First-principles data

| Compound | Space group | Theory | Result |
|---|---|---|---|
| SrNi2Al5 | Immm | DFT-r2SCAN | distance between the nearest nickel and aluminum atoms 2.27 Å; distance between the nearest strontium and nickel atoms 3.31 Å |
| CaNi5In7 | No. 44 | DFT-r2SCAN | ρλ along the worst axis 20.9 ×10⁻¹⁶ Ω m² |
| Fr3TcO3 | No. 11 | r2SCAN+rVV10 | electron effective mass m* 0.66 m0 |
| Ca6Cu3N5 | No. 105 | r2SCAN shifted to the HSE06 gap | long-wavelength index of refraction 2.51; ion-clamped dielectric constant 6.30; refractive index at 589 nm 2.91; optical birefringence (λ → ∞) 0.030; double refraction for 589 nm light 0.023; direct absorption onset at α = 1 μm⁻¹ 2.29 eV |
| HgCd7Te8 | No. 216 | r2SCAN+rVV10 | dE_g/dP 63.8 meV/GPa; calculated ∂E_g/∂(ln V) -2.73 eV; hydrostatic bulk modulus 42.8 GPa |
| CdFe2Br8 | No. 12 | r2SCAN+U+rVV10 | K_0 12 GPa |
| Ta2Co2InSb | No. 122 | r2SCAN shifted to the HSE06 gap | real part of the refractive index at 589 nm with the electric field perpendicular to c 6.02; index of refraction along c at a wavelength of 589 nm 6.07 |
| MgMnFeO4 | P4122 | r2SCAN+U | cell volume per atom 10.8 Å3/atom |
| Sr2PbTe3 | No. 71 | r2SCAN+rVV10 | distance between the nearest lead and tellurium atoms 3.29 Å; distance between the nearest strontium and tellurium atoms 3.30 Å |
| Ta2Ru5B2P | No. 127 | DFT-r2SCAN | elastic stiffness constant C11 493 GPa; elastic stiffness constant C12 254 GPa; elastic stiffness constant C13 188 GPa; elastic stiffness constant C33 519 GPa; elastic stiffness constant C44 158 GPa; elastic stiffness constant C66 188 GPa |
| ScH2Cl | No. 166 | r2SCAN+rVV10 shifted to the HSE06 gap | calculated absorption threshold measured from the band-gap energy 0.16 eV; direct absorption onset at α = 10 μm⁻¹ 0.94 eV; direct absorption coefficient at 589 nm 11 per μm; photovoltaic efficiency limit of a 0.5 μm film from direct optical transitions 22.6 % |
| MgPt7Sb2 | No. 139 | DFT-r2SCAN | reflectivity at 450 nm 61 %; reflectivity at 550 nm 63 %; reflectivity at 633 nm 66 %; reflectivity at 650 nm 66 % |
| La6Mg22Al | No. 225 | DFT-r2SCAN | ε_2^inter(0.5 eV) 77; ε_2^inter(0.75 eV) 70; ε_2^inter(1 eV) 54; ε_2^inter(1.25 eV) 48; ε_2^inter(1.5 eV) 40; ε_2^inter(2 eV) 17 |
| AgCuVO4 | Pnma | DFT-r2SCAN | total magnetic moment per atom 0.00 μ_B/atom |
| NiPdTe6 | No. 148 | r2SCAN+rVV10 | ΔH_f -0.12 eV/atom |
| SrYGa3 | Cmcm | DFT-r2SCAN | average QTAIM atomic volume of Sr 19.8 Å³; average QTAIM atomic volume of Y 18.9 Å³; average QTAIM atomic volume of Ga 28.3 Å³ |